Computed values

At the HSE06 level, Ba$_{2}$TaRuO$_{6}$ (Cmmm) shows a D(E) averaged from about 0.4 eV below to about 0.4 eV above E$_{F}$ of 0.057 states/eV per atom, a spin polarization P close to the Fermi level of -99.92 % and a highest spin moment of any atom of 0.663 μ_B.
According to PBEsol, the (10-10) surface of FeB4 (P63/mmc) (9.9 Å film) has an E$_{surf}$ of 2.55 J m-2.
At the r²SCAN level, a (110) film of LaZrPd2 (about 7 Å thick (on the ordered crystal's own axes)) shows an electron work function of 3.03 eV.
According to MACE-MPA-0 (machine-learned potential), a hafnium-on-zirconium substitution (HfZr) in hexagonal zirconium monophosphide (P6$_{3}$/mmc) (site fraction 1/16) has an energy of substitution of 0.22 eV.
According to r²SCAN, the GaAl$_{2}$PSb$_{2}$(1 0 0) surface (Imm2) (t$_{film}$ = 10.5 Å) has an E$_{surf}$ of 0.64 J m-2.
At the HSE06 level, a cadmium-on-silver substitution (CdAg) (site 1 of 2) in Ag$_{3}$Sn (I4/mmm) (site fraction 1/24) shows a D(E) averaged from about 0.4 eV below to about 0.4 eV above E$_{F}$ of 0.261 states/eV per atom.
According to PBEsol, Sr$_{2}$SnGe$_{2}$ (P4/mbm) has a D(E) averaged from about 0.4 eV below to about 0.4 eV above E$_{F}$ of 0.441 states/eV per atom.
According to PBEsol, Mn2Rh3Si (Cmmm) has a computed bandgap of 0.00 eV.
At the AK13 level, Ir substituting for Pt (6-fold site) in PtI3 (C2/c) (1 in 8) shows a computed widest band gap in the vicinity of the Fermi level of 0.790 eV and a computed HOMO-LUMO gap of 0.000 eV.
According to BEEF-vdW, Ag substituting for Pd in Pd2Cu13 (P-1) (1 in 4) has a D(E) averaged from about 0.4 eV below to about 0.4 eV above E$_{F}$ of 0.302 states/eV per atom.
At the r2SCAN+SOC level, the La$_{4}$Y$_{4}$Sc(0 0 1) surface (I4/mmm) (t$_{film}$ = 10.1 Å) (remark: doubtful: it includes the strain energy of another functional's geometry) shows an E$_{surf}$ of 0.86 J m-2.
According to r²SCAN, Ti$_{2}$Co$_{3}$Ni$_{4}$Al$_{5}$ (P4mm) has a unit cell dimension a of 2.816 Å and a lattice constant c of 21.15 Å.
At the GFN1-xTB (tight binding) level, Ti$_{8}$PbO$_{9}$ (R3m) (dopants far apart) shows a D(E) averaged from about 0.4 eV below to about 0.4 eV above E$_{F}$ of 1.774 states/eV per atom.
According to LDA, Pb substituting for Ru in NbRu2Al (Fm-3m) (1 in 16) has a D(E) averaged from about 0.4 eV below to about 0.4 eV above E$_{F}$ of 0.393 states/eV per atom.
According to PBEsol, a silicon-on-gallium substitution (SiGa) (next to 7 Ga, 6 Ni and 1 Sc) in ScNi$_{5}$Ga$_{7}$ (Imm2) (doped with 14.3% silicon) (remark: doubtful: the average over energy may be far from the value at the Fermi level itself, and can even change the other way) has a D(E) averaged from about 0.4 eV below to about 0.4 eV above E$_{F}$ of 0.463 states/eV per atom.
At the HSE06 level, a tantalum-on-plutonium substitution (TaPu) in SrPuO$_{4}$ (R-3m) (doped with 14.3% tantalum) shows a net μ$_{spin}$ per cell of 11 μ_B and a highest spin moment of any atom of 2.587 μ_B.
According to HSE06, a platinum-on-gold substitution (PtAu) (14-fold site) in CaNi$_{4}$Au$_{8}$ (C2/m) (site fraction 1/16) has an energy of substitution of -0.01 eV.
At the PET-OMat-S (machine-learned potential) level, RuRhCoAl (P3m1) shows a polycrystalline shear modulus in the Voigt-Reuss-Hill approximation of 96.33 GPa, a modulus of elasticity (Hill average) of 247.6 GPa, an elastic stiffness c11 of 313.5 GPa, an elastic stiffness c12 of 117.9 GPa, an elastic stiffness c13 of 123.5 GPa and an elastic stiffness c33 of 377.6 GPa.
At the r²SCAN level, a (110) slab of Fr$_{2}$Se (thickness of about 15 Å, with substitution of the outermost Fr by Cs) shows a valence band maximum below the vacuum level of 3.17 eV.
At the r2SCAN+rVV10 level, a gold-on-magnesium substitution (AuMg) (site 2 of 2) in Mg$_{2}$ZnWO$_{6}$ (R3) (site fraction 1/8) shows an energy of substitution of 8.13 eV.
According to HSE06, neutral germanium on the arsenic site (GeAs) in BaGeAs$_{2}$O$_{8}$ (C2/m) (relative to the pure elements, supercell of 36 atoms) (remark: doubtful: two programs disagree under PBEsol) has an E$_{form}$ of 1.47 eV.
At the MACE-MPA-0 (machine-learned potential) level, Pb substituting for Ge in La10Ge3As3 (P-62m) (1 in 6) shows an energy of substitution of 0.59 eV.
According to r²SCAN, the La$_{3}$PAs$_{2}$(1 0 0) surface (Immm) (t$_{film}$ = 8.6 Å) has an average nearest-neighbour interatomic distance of 2.896 Å, a slab thickness d between the centres of the outermost atoms of 6.386 Å and a smallest interatomic separation of 2.854 Å.
At the SG4 level, the (11-20) surface of CoPdGe2Si2 (R3m) (5.9 Å film) (remark: doubtful: it includes the strain energy of another functional's geometry) shows an E$_{surf}$ of 1.34 J m-2.
According to HSE06, the (100) surface of BaCuCoF6 (C2) (8.4 Å film) (remark: doubtful) has a computed bandgap of 1.43 eV.
At the PBEsol+SOC level, a neutral vacant sulfur site (VS) (site 1 of 8) in TiSn$_{3}$S$_{8}$ (P3m1) (48-atom supercell) (remark: doubtful: the moment doesn't fit the electron count, so bands are partly filled on this k-mesh) shows a net μ$_{spin}$ per cell of 1.778 μ_B, a highest spin moment of any atom of 0.478 μ_B and a maximum on-site orbital magnetic moment (absolute value) of 0.008 μ_B.
According to r2SCAN+D3(BJ), a 2D form of BiSbTe$_{3}$ (Pmn2$_{1}$) (1 monolayer) has a computed bandgap of 1.07 eV.
According to SevenNet-0 (machine-learned potential), the (0001) surface of Au3Cu3Ga (P63/m) (6.7 Å film) has an E$_{surf}$ of 0.76 J m-2.
According to HSE06, ordered Ga$_{0.25}$Al$_{1.75}$NP (Cm) has a computed widest band gap in the vicinity of the Fermi level of 0.314 eV and a computed HOMO-LUMO gap of 0.314 eV.
At the PET-MAD-S 1.6 (machine-learned potential) level, CdSn4Se5 (I4/m) shows a volume of 26.6 Å³ per atom.
At the PBEsol level, an arsenic-on-phosphorus substitution (AsP) in KGaPH (P3m1) (doped with 16.7% arsenic) shows a computed widest band gap in the vicinity of the Fermi level of 1.638 eV and a computed HOMO-LUMO gap of 1.638 eV.
At the r²SCAN level, Na4AgCl5 (R-3m) shows a hole conductivity effective mass (directional harmonic mean) of 2.180 m0.